compound & space group & case & functional & remark & result \\
\hline
rutile SnO2 & P42/mnm & C on O's site, net spin 1 μB at charge +5 and 0 μB at charge +4, in a metastable form at charge +4 & HSE06 & it has rearranged away from the named sites; one charge is never the lowest (negative U); the same atoms are lower as another defect; an unsure charge correction; such barriers missed their lab check, and real ones can be far lower & classical capture barrier from the configuration-coordinate curves (hole capture at charge +4) 0.02 eV \\
adsorbed Ta monomer on clean α-Al2O3(0001) & - & - & PBEsol & the same calculation in r2SCAN+rVV10 missed its lab check on metal adatoms & adsorption energy from the free atom (negative if bound) -4.061 eV \\